Simulation summary

formula  system  theory  remark  result
a-In–Ga–Zn–O with cation ratio In:Ga:Zn = 1:3:6  Zn atom (bonded to 5 O at 1.94 to 2.28 Å), quenched sample no. 2, free of defects  LAK on r2SCAN geometries  such values missed their lab check; a learned potential made the glass  electric quadrupole interaction constant C_Q(⁶⁷Zn) 22.0 MHz
amorphous InGaZnO4 of low density (5.24 g/cm³)  Zn atom (bonded to 4 O at 1.93 to 2.01 Å), defect-free, quenched sample 5  HSE06 on r2SCAN geometries  such values missed their lab check; a learned potential made the glass; the sign means little, as η is near 1  electric quadrupole interaction constant C_Q(⁶⁷Zn) 10.9 MHz
amorphous In-Zn oxide (In:Zn = 1:3)  Zn atom (bonded to 3 O; 3.93 Å from the defect) at interstitial H (charge +1; as a hydroxyl; nearest metals Zn at 2.5 Å, Zn at 2.5 Å, Zn at 2.6 Å, Zn at 2.6 Å and Zn at 2.6 Å)  HSE06 on r2SCAN geometries  such values missed their lab check; a learned potential made the glass; includes a lasting rearrangement of the glass  electric quadrupole interaction constant C_Q(⁶⁷Zn) 48.3 MHz
a-In–Ga–Zn–O with cation ratio In:Ga:Zn = 5:1:6  Zn atom (bonded to 4 O; 3.38 Å from the defect) at an O vacancy holding one H (charge +1; as H on metal; the missing O was bonded to 1 In and 3 Zn; nearest metals Zn at 1.8 Å, In at 2.1 Å, Zn at 2.4 Å, Zn at 2.4 Å and In at 3.6 Å)  HSE06 on r2SCAN geometries  such values missed their lab check; a learned potential made the glass  electric quadrupole interaction constant C_Q(⁶⁷Zn) 13.3 MHz
a-In–Ga–Zn–O with cation ratio In:Ga:Zn = 1:1:2  Zn atom (bonded to 4 O; to 5 O without the defect; 2.32 Å from the defect) at interstitial H (charge +1; as a hydroxyl; nearest metals Zn at 2.3 Å, Zn at 2.6 Å, Zn at 2.6 Å, In at 2.7 Å and In at 2.8 Å)  r²SCAN  such values missed their lab check; a learned potential made the glass; the sign means little, as η is near 1  electric quadrupole interaction constant C_Q(⁶⁷Zn) -30.9 MHz; quadrupolar asymmetry 0.91
amorphous In-Ga-Zn oxide (In:Ga:Zn = 2:1:3)  Zn atom (bonded to 4 O; 3.19 Å from the defect) at interstitial H (charge +1; as a hydroxyl; nearest metals Zn at 2.3 Å, In at 2.3 Å, Zn at 2.4 Å, Ga at 2.7 Å and Zn at 3.0 Å)  r²SCAN  such values missed their lab check; a learned potential made the glass  electric quadrupole interaction constant C_Q(⁶⁷Zn) 32.1 MHz; quadrupolar asymmetry 0.53
a-In–Ga–Zn–O with cation ratio In:Ga:Zn = 2:2:1  Zn atom (bonded to 4 O; to 5 O without the defect; 2.71 Å from the defect) at interstitial H (charge -1; as a hydroxyl; nearest metals Ga at 2.4 Å, In at 2.4 Å, Zn at 2.5 Å, Zn at 2.7 Å and In at 3.1 Å)  r²SCAN  such values missed their lab check; a learned potential made the glass; metals trap two of the electrons, and in HSE06 such forms are almost never as stable as charge +1; includes a lasting rearrangement of the glass  electric quadrupole interaction constant C_Q(⁶⁷Zn) 17.0 MHz; quadrupolar asymmetry 0.83
amorphous In-Zn mixed oxide with a molar In-to-Zn ratio of 1:5  Zn atom (bonded to 4 O; 2.50 Å from the defect) at interstitial H (charge +1; as a hydroxyl; nearest metals Zn at 2.5 Å, Zn at 2.5 Å, Zn at 2.6 Å, Zn at 2.7 Å and Zn at 2.8 Å)  LAK on r2SCAN geometries  such values missed their lab check; a learned potential made the glass; includes a lasting rearrangement of the glass  electric quadrupole interaction constant C_Q(⁶⁷Zn) 14.4 MHz
amorphous Ga-Zn mixed oxide with a molar Ga-to-Zn ratio of 2:1  Zn atom (bonded to 4 O at 1.90 to 2.03 Å), quenched sample no. 1, free of defects  r2SCAN with semicore states  such values missed their lab check; a learned potential made the glass  electric quadrupole interaction constant C_Q(⁶⁷Zn) 32.8 MHz
amorphous In-Zn mixed oxide with a molar In-to-Zn ratio of 1:2  Zn atom (bonded to 3 O; 2.83 Å from the defect) at an O vacancy holding one H (charge -1; as H on metal; the missing O was bonded to 1 In and 3 Zn; nearest metals In at 1.9 Å, Zn at 1.9 Å, Zn at 2.3 Å, Zn at 2.4 Å and Zn at 3.6 Å)  r²SCAN  such values missed their lab check; a learned potential made the glass; it may ionize in a larger cell; metals trap two of the electrons, and in HSE06 such forms are almost never as stable as charge +1  electric quadrupole interaction constant C_Q(⁶⁷Zn) 45.5 MHz; quadrupolar asymmetry 0.29
a-In–Ga–Zn–O with cation ratio In:Ga:Zn = 3:1:2  Zn atom (bonded to 4 O; 2.73 Å from the defect) at interstitial H (charge +1; as a hydroxyl; nearest metals Ga at 2.4 Å, In at 2.6 Å, In at 2.6 Å, Zn at 2.7 Å and In at 2.8 Å)  r²SCAN  such values missed their lab check; a learned potential made the glass  electric quadrupole interaction constant C_Q(⁶⁷Zn) 21.0 MHz; quadrupolar asymmetry 0.89
amorphous In-Zn mixed oxide with a molar In-to-Zn ratio of 1:1  Zn atom (bonded to 5 O; 2.58 Å from the defect) at interstitial H (charge -1; as a hydroxyl; nearest metals Zn at 2.5 Å, Zn at 2.5 Å, Zn at 2.6 Å, In at 2.6 Å and In at 2.6 Å)  LAK on r2SCAN geometries  such values missed their lab check; a learned potential made the glass; metals trap two of the electrons, and in HSE06 such forms are almost never as stable as charge +1  electric quadrupole interaction constant C_Q(⁶⁷Zn) -10.3 MHz